At the r2SCAN meta-GGA level, monoclinic palladium(II) bromide (C2/c) (temperature: 600, doping: 21) shows a two-signed thermoelectric power at T = 600 K of 143 uV/K. According to r²SCAN, at 300 K with vibrations, cubic Co2AlSi (Fm-3m) has a vibrationally corrected r²SCAN volume at room temperature of 10.92 A^3/atom. According to r2SCAN meta-GGA, cubic LiPdAl2 (Fm-3m) has a mass density of 4.96 g/cm³, a signed distance to the hull of all other phases (positive above) of -23 meV atom⁻¹ and a density of states at the Fermi level of 0.22 per eV per atom. At the r²SCAN+rVV10 level, Tl2PO3 (Pbca) shows an enthalpy of formation of -1.66 eV atom⁻¹. At the r²SCAN+rVV10 level, rhombohedral AgMo6S8 (R-3) shows an enthalpy of formation of -0.75 eV atom⁻¹. According to r2SCAN meta-GGA, orthorhombic CsGaO2 (Cmmm) has an enthalpy of formation of -1.96 eV atom⁻¹. At the r2SCAN meta-GGA level, tetragonal Ta2O3F4 (P4/mbm) shows a cell volume per atom of 12.9 A^3/atom. According to r2SCAN meta-GGA, tetragonal W4CrSiB2 (I4/mcm) has a hyperbolic window width ΔE of 0.00 eV, a chroma C* of 9, a CIE 1976 lightness (L*) of 78, a CIELAB red–green component of 3, a b* value of 8 and a smallest principal plasma frequency ħω_p of 4.10 eV.